1. O on Pd(111) under +0.6% strain: RPA (VASP, free layers: 2, layers: 4) oxygen adsorption energy (θ = 1/4 ML) -1.29 eV, differential O adsorption energy from 1/4 to 1/2 ML -0.71 eV